Simulation summary

Calculations on the Ge (110) surface (Ia-3) (d_slab = 9.8 Å, hydrogen termination) with GGA-PBE (remark: doubtful: it includes the strain energy of another functional's geometry) yield a surface energy relative to the bulk and H2 molecules of 0.236 J/m².
Calculations on the (100) surface of SiGe (Pmma) (4.0 Å film, hydrogen-capped) with PET-OMAD-S (machine-learned potential) yield a surface energy relative to the bulk and H2 molecules of 0.216 J/m².